Simulation summary

[rev-vdW-DF2] AlCl3 adsorbed on Al/Rh-terminated RhAl(110) precovered with 11.9 F per nm², 1.01 nm² cell (remark: the surface itself rearranges; the layer rearranges into a lower form than its reference; an adsorbed state may be short-lived; it may split as it lands; may include a further rebuilding of the surface): smallest bond length between Cl of the adsorbate and Rh of the surface = 2.47 angstrom, smallest bond length between Cl of the adsorbate and Al of the surface = 2.40 angstrom, longest intra-adsorbate Al-Cl bond length = 2.38 angstrom